First-principles data

1. CuBSeS [Cc, No. 9], V_{B} center, in the growth environment that most promotes this defect: r2SCAN with HSE06 band edges formation energy with the Fermi level at midgap 0.75 eV
2. ZnMgSrF₆ [P3̄1c, No. 163], Hᵢ center, in the growth environment that most promotes this defect: r2SCAN with HSE06 band edges formation energy with the Fermi level at midgap 0.98 eV
3. TiHf₂S₆ [C2/m, No. 12], Al_{Hf} center, in the growth environment that most promotes this defect: r2SCAN+rVV10 with HSE06 band edges formation energy with the Fermi level at midgap 0.74 eV
4. MgGeTeO6 [P-31c], Mg on Ge's site, in equilibrium with the phases into which the crystal would decompose: r2SCAN with HSE06 band edges formation energy with the Fermi level at midgap 2.92 eV
5. Hg(NO3)(OH) [P21/c], Li on Hg's site, in equilibrium with the phases into which the crystal would decompose: r2SCAN+rVV10 with HSE06 band edges formation energy with the Fermi level at midgap 0.90 eV
6. 2H-SnS₂ [P3̄m1, No. 164], F_{S} center, in the growth environment that most promotes this defect: r2SCAN+rVV10 with HSE06 band edges (remark: further charges may be stable) formation energy with the Fermi level at midgap 0.17 eV
7. Ca2HfZrO6 [P21/c], Ca on Zr's site, in the growth that favours it most: r2SCAN with HSE06 band edges (remark: further charges may be stable) formation energy with the Fermi level at midgap 0.34 eV
8. nowackiite (Zn₃Cu₆As₄S₁₂), Ge_{As} center, Wyckoff 3a (0, 0, 0.31), at the chemical potential limit that most favors the defect: r2SCAN with HSE06 band edges formation energy with the Fermi level at midgap 0.31 eV